Simulation summary

crystal  case  theory  remark  ¹¹⁵In NMR quadrupolar coupling parameter C_Q [MHz]  asymmetry η_Q of the quadrupole coupling tensor
amorphous InGaO_x (In/Ga = 3/1)  In atom (bonded to 6 O; 3.71 Å from the defect) at an O vacancy holding one H (charge -1; as H on metal; the missing O was bonded to 2 In and 2 Ga; nearest metals Ga at 2.0 Å, In at 2.2 Å, In at 2.4 Å, Ga at 2.5 Å and Ga at 3.3 Å)  DFT-r2SCAN  such values missed their lab check, which had only other elements; a learned potential made the glass; it may ionize in a larger cell; metals trap two of the electrons, and in HSE06 such forms are almost never as stable as charge +1; includes a lasting rearrangement of the glass  173  0.21
amorphous mixed oxide of indium, gallium and zinc in the atomic proportions 5:1:3  In atom (bonded to 6 O; 3.99 Å from the defect) at an O vacancy holding one H (charge +1; as H on metal; the missing O was bonded to 2 In, 1 Ga and 1 Zn; nearest metals In at 2.0 Å, In at 2.2 Å, Zn at 2.5 Å, Ga at 2.8 Å and Zn at 3.6 Å)  DFT-r2SCAN  such values missed their lab check, which had only other elements; a learned potential made the glass; the structure isn't a minimum in HSE06  -174  0.89